## cubic Laves phase HfFe2(311) surface
DFT-r2SCAN results
oxygen adsorption energy calculated with the r²SCAN functional: -3.259 eV

## CaLaNi2 [Amm2], (001) surface
DFT-r2SCAN results
oxygen adsorption energy calculated with the r²SCAN functional: -1.97 eV
nitrogen adsorption energy calculated with the r²SCAN functional: -1.39 eV
difference in adsorption energies (N minus O) at the r²SCAN level: 0.585 eV

## Nb3C(100) surface [Pmmn, No. 59]
DFT-r2SCAN results
oxygen adsorption energy calculated with the r²SCAN functional: -3.272 eV

## Ca6Pd5(001) surface [Immm, No. 71]
DFT-r2SCAN results
oxygen adsorption energy calculated with the r²SCAN functional: -2.21 eV
CO adsorption energy using the regularized-restored SCAN (r²SCAN) functional: -1.41 eV
r²SCAN adsorption energy difference ΔE_O − ΔE_CO: -0.808 eV

## Mo2Cr(010) surface [Cmcm, No. 63]
DFT-r2SCAN results
oxygen adsorption energy calculated with the r²SCAN functional: -2.13 eV
carbon adsorption energy calculated with the r²SCAN functional: 1.01 eV
difference in adsorption energies (C minus O) at the r²SCAN level: 3.14 eV

## TaW(110) surface [Fd-3m, No. 227]
DFT-r2SCAN results
oxygen adsorption energy calculated with the r²SCAN functional: -2.383 eV

## Zr3PbC [Pnma], slab: large
DFT-r2SCAN results
remark: −4.13 eV on another face
oxygen adsorption energy calculated with the r²SCAN functional: -3.751 eV

## Mn3FeSi4(11-20) surface [R3, No. 146], slab: large
DFT-r2SCAN results
oxygen adsorption energy calculated with the r²SCAN functional: -0.911 eV